Computed values

r2SCAN-L gives cubic perovskite BaCrO3 (remark: not the ground state) an average volume per atom of 12 Å3/atom.

HSE06 gives YGaN2 in P-4m2, no. 115 a calculated electronic band gap of 1.6 eV.

PBEsol predicts that BaCaCu2Si2 in P-3m1 has an average volume per atom of 22 Å3/atom.

PBEsol predicts that IrAgCu2 in P2/m, no. 10 has a polycrystalline Poisson's ratio ν (Hill average) of 0.351, an isotropic aggregate VP of 4.660 km s⁻¹, a transverse acoustic velocity vT in polycrystalline form of 2.234 km s⁻¹ and a θD^el of 314.2 K.